Simulation summary

formula; space group; theory; result
rhombohedral Al8As3PSb4; R-3m, rhombohedral; DFT-r2SCAN; "density 4.862 g/cm³; mean distance to the nearest neighbour 2.664 Å; lattice constant a 7.559 Å; lattice constant c 19.85 Å; mean distance from As to its 6 nearest neighbours 2.624 Å; mean distance from P to its 6 nearest neighbours 2.573 Å"
monoclinic CoMn2Ni; C2/m, monoclinic; DFT-PBEsol; "density 9.326 g/cm³; mean distance to the nearest neighbour 2.377 Å; lattice constant a 7.825 Å; lattice constant b 4.813 Å; lattice constant c 5.807 Å; β of the conventional cell 132.2 °"